{"compound": "pseudomorphic Cu on TiN(111), with a full layer of O in the places of the next N", "method": "r2SCAN+rVV10", "biaxial coherency strain relative to the film's own unstrained face-centered cubic (111) plane (positive in tension) [%]": 18.6}
{"compound": "gas-phase ion-pair formation e⁻ + AlCl(SMe) → AlCl⁺ + SMe⁻ + e⁻", "method": "ωB97M-V//ωB97X-D3(BJ)", "remark": "not checked against measurements", "minimum energy thermochemically required for the reaction at 0 K [eV]": 9.09}
{"compound": "non-crystalline SiO₂ carrying 4.1 Si-CH₃ moieties per nm²", "system": "etch step (*O)3Si(CH3) + HF(g) → (*O)3SiF + CH4(g) (HF replacing CH3), scission of the 1.84 Å bond at the Si with starting bonds Si-O 1.61, 1.64, 1.66 Å and Si-C 1.84 Å, in-plane cell area 1.45 nm²", "method": "HSE06-D3(BJ)//r2SCAN+rVV10", "remark": "r2SCAN+rVV10 missed its lab check on barriers; may include the release of crowding strain; one patch of a glass that a learned potential made; one site of one small amorphous model", "forward barrier from the adsorbed state [eV]": 2.11, "transition-state energy relative to the separated reactants [eV]": 1.71, "reverse barrier from the adsorbed products [eV]": 3.38}
{"compound": "HfCl₄/monolayer WS₂, freestanding", "system": "adsorbed as the whole molecule, 0.72 per square nanometre", "method": "ωB97M-V//r2SCAN+rVV10", "remark": "not checked against measurements", "adsorption energy, defined as E(adsorbate/surface) − E(surface) − E(free adsorbate) [eV]": -0.54}
{"compound": "the aqueous half-reaction [SnCl3(OH)(H2O)2] + 2 e⁻ ⇌ [SnCl3(OH)]²⁻ + 2 H2O", "method": "r2SCAN-D4/SMD//B3LYP-D4 with no outer waters and a literature proton hydration energy", "remark": "the same calculation in ωB97M-V/SMD missed its lab check; the method's mean absolute error on like measurements is 0.26 V", "E°_red (vs. SHE) [V]": -0.08}
{"compound": "amorphous Si₄₂C₁₀O₆₄ cell representing H-free SiOC with 9 at.% C", "system": "one He atom, single-cell bottleneck in a ring containing 10 silicon, 1 carbon and 9 oxygen atoms, center-to-nearest-atom distance 2.34 Å in the pristine glass, closest approach 2.38 Å between He and O", "method": "PBE0-D3(BJ) on r2SCAN+rVV10 geometries", "remark": "not checked against measurements; the glass is a bond-switching model", "energy barrier for permeation from the gas phase to the highest saddle point on the most favourable path through the glass [eV]": 0.10, "diffusion energy barrier ΔE_diff (top of the easiest pathway through the glass, with the lowest-energy site as zero) [eV]": 0.15}
{"compound": "Ru(0001) slab with an ordered (2×2) overlayer of O adatoms in threefold hcp positions (¼ monolayer)", "system": "Si atom (in ClHSi; bonded to H and Cl, and to O and Ru of the surface) of reacted SiH2Cl2 (split into ClHSi (on O and Ru), H (on Ru) and Cl (on Ru)), adsorbate coverage of 0.99 per nm²", "method": "r2SCAN+rVV10", "remark": "other products may be lower", "bond length d(Si-H) [Å]": 1.48, "bond length d(Si-Cl) [Å]": 2.22, "bond length between adsorbate Si and surface O [Å]": 1.66, "bond length between adsorbate Si and surface Ru [Å]": 2.33, "height z (z = 0 at the top heavy atom of the adsorbate-free surface) [Å]": 0.9}
{"compound": "the reaction Ni(Me-amd)2* + H* → Ni(Me-amd)* + HMe-amd* on Si-terminated NiSi2(111)", "system": "HMe-amd: N,N'-dimethylacetamidine, Me-amd: N,N'-dimethylacetamidinate", "method": "RPBE//rev-vdW-DF2", "remark": "this method puts whole depositions too far uphill", "reaction energy with each species adsorbed separately [eV]": -1.11}
{"compound": "reaction of ZrCl₄ with HCOOH to form Zr(HCOO)Cl₃ and HCl in the gas phase", "method": "collision-limit rate theory on ωB97M-V//ωB97X-D3(BJ)", "remark": "this method missed its lab check on rates; no saddle was found, and the real rate may be far lower", "decadic logarithm of an upper limit on the reaction rate constant in cm³ per molecule per second at 100 °C in the high-pressure limit": -9.8, "decadic logarithm of an upper limit on the reaction rate constant in cm³ per molecule per second at 200 °C in the high-pressure limit": -9.7, "decadic logarithm of an upper limit on the reaction rate constant in cm³ per molecule per second at 300 °C in the high-pressure limit": -9.7, "decadic logarithm of an upper limit on the reaction rate constant in cm³ per molecule per second at 400 °C in the high-pressure limit": -9.7}
{"compound": "(111) facet of In₂O₃ in the bixbyite structure, hydroxylated to 3.4 bridging OH per nm²", "system": "N atom (in C9H24HfN3; bonded to 2 C and Hf; accepting an H bond from O) of the adsorbed product of the step O-H* + Hf(NEtMe)4 → O-Hf(NEtMe)3* + HNEtMe, adsorbate coverage of 0.56 per nm²", "method": "r2SCAN ΔSCF on r2SCAN+rVV10 geometries", "remark": "its lab check passed, but had no case like this; the product may have lower forms; less sure, as electrons probably drifted into a level that the hole pulls down", "N 1s binding energy (referenced to the vacuum level of the adsorbate-free surface, calibrated to one measured line) [eV]": 401.87}
{"compound": "hydroxyl-covered monoclinic ZrO₂(-111) with a bridging OH density of 4.5 × 10¹⁴ cm⁻²", "system": "O atom (in CH3O3S; bonded to S; accepting an H bond from O) of reacted MeSO3H (split into CH3O3S (on Zr) and H (on O)), adsorbate coverage of 0.75 per nm²", "method": "PBEsol ΔSCF on r2SCAN+rVV10 geometries", "remark": "its lab check passed, but had no case like this; other products may be lower", "O 1s binding energy (referenced to the vacuum level of the adsorbate-free surface, calibrated to one measured line) [eV]": 537.04, "O 1s core-level shift with respect to the substrate line [eV]": 2.21}
{"compound": "MoP (molybdenum monophosphide)", "space_group": "P-6m2", "system": "WC-type phase, stretched in the [10-10] direction under uniaxial stress conditions", "method": "r2SCAN meta-GGA", "d(Mo–P) of the most stretched bond at tensile strain ε = 12.5% [Å]": 2.561, "d(Mo–P) of the most stretched bond at tensile strain ε = 15% [Å]": 2.587, "d(Mo–P) of the most stretched bond at tensile strain ε = 17.5% [Å]": 2.610, "d(Mo–P) of the most stretched bond at tensile strain ε = 18.4% [Å]": 2.618, "d(Mo–P) of the most stretched bond at tensile strain ε = 20% [Å]": 2.633, "d(Mo–P) of the most stretched bond at tensile strain ε = 22.5% [Å]": 2.643}
{"compound": "thermal ALD of MoSi₂ on the Si-terminated (112) face of MoSi₂ in its tetragonal structure (MoCl₅ pulse, then SiH₄ pulse, then H₂ pulse)", "system": "doses: 10 Pa for 2 s then 100 Pa for 10 s then 100 Pa for 10 s, with 5 s purges", "method": "a mean-field microkinetic model on RPBE//rev-vdW-DF2 (worse than guessing on published processes)", "remark": "this model missed its lab check; some by-products' volatility is assumed; saturation is unsure, as dense layers rebuild the surface; no growth of MoSi2, with solid MoCl2 favoured; that may be false, as this functional puts deposition too far uphill", "net number of Mo atoms deposited per unit area per cycle at 100 °C [atoms/nm²]": -0.019, "net number of Si atoms deposited per unit area per cycle at 100 °C [atoms/nm²]": -0.038}
{"compound": "ZrN", "space_group": "Fm-3m", "system": "interstitial F, most stable site, F next to 4 Zr and 4 N, F taken from F2 gas", "method": "PBEsol on rescaled r2SCAN geometries", "remark": "not checked against measurements", "solution energy E_sol excluding zero-point energy [eV]": 0.27, "energy of solution corrected for zero-point vibrations using r2SCAN frequencies [eV]": 0.34}
{"compound": "clean (111) surface of rhodium", "system": "Cl atom (in AlCl2; bonded to Al, and to Rh of the surface) of the adsorbed product of the step AlCl3 → AlCl2* + Cl*, adsorbate coverage of 1.01 per nm²", "method": "r2SCAN ΔSCF on r2SCAN+rVV10 geometries", "remark": "not checked against measurements; the product may have lower forms", "BE(Cl 2p3/2) + Φ(adsorbate-free surface) − BE(Cl 2p3/2, Cl bonded to Al in AlCl₃ gas) [eV]": -2.86, "initial-state component of the Cl 2p3/2 binding energy shift with respect to Cl bound to Al in gaseous AlCl₃, vacuum-referenced by adding the adsorbate-free surface's work function [eV]": 0.24, "screening term in ΔEB(Cl 2p3/2) relative to Al-bound Cl in AlCl₃(g), with the adsorbate-free work function φ added to the Fermi-referenced EB [eV]": -3.10}
{"compound": "P21/c-phase ZrO₂ with 6.25% of cation sites La, 6.25% of cation sites Ga and 3.12% of O sites vacant to compensate charge", "system": "stress-free, Zr₂₈La₂Ga₂O₆₂ SQS supercell, one configuration", "method": "r2SCAN meta-GGA", "remark": "not checked against measurements", "minimum pseudocubic lattice parameter [Å]": 5.166, "length of the middle pseudocubic axis [Å]": 5.225, "longest pseudocubic axis [Å]": 5.342}